Simulation summary

| compound | symmetry | method | magnetization M [μB/atom] |
|---|---|---|---|
| Ag4BaS3 | Cmcm | r2SCAN+rVV10 | 0.0 |
| ThNi2Si2 | I4/mmm | r2SCAN | 0.0 |
| Cs2Ba2Mg3C6O18 | R-3 | HSE06+D3 | 0.0 |
| ullmannite-type PdSbTe | - | r2SCAN | 0.0 |
| ruthenium monophosphide | Pnma | PBE | 0.0 |
| GaPdBa | P2_13 | r2SCAN | 0.0 |
| bromide of Millon's base (Hg2NBr) | - | r2SCAN+rVV10 | 0.0 |
| ZnIr3 | Pm-3m | r2SCAN | 0.0 |